First-principles data

Within HSE06, Sb replacing Sn paired with Al replacing Sn in rutile O₂Sn (charge +1, spin 1/2, about C1 symmetry, nucleus: Sb with 6 O at 1.99 to 2.02 Å, part of the defect, 4.14 Å from the atom with the most spin) (remark: the isotropic part lacks core polarization) is found to have an A_iso(¹²¹Sb) of -4.96 MHz and an axial hyperfine parameter b of ¹²¹Sb (A∥ = A_iso + 2b) of 0.25 MHz. S on Si's site next to Sb on Si's site in diamond cubic Si (Fd-3m) (charge 0, spin 1/2, about C3v symmetry, nucleus: Sb with 3 Si at 2.54 Å, part of the defect, 3.87 Å from the atom with the most spin) was studied in DD-PBE0 on HSE06 geometries (remark: the cell is far too small for this state; rough, as it's sensitive to the k-mesh; the isotropic part lacks core polarization), where its A_iso(¹²¹Sb) equals 287 MHz and its axial hyperfine parameter b of ¹²¹Sb (A∥ = A_iso + 2b) equals 1.06 MHz.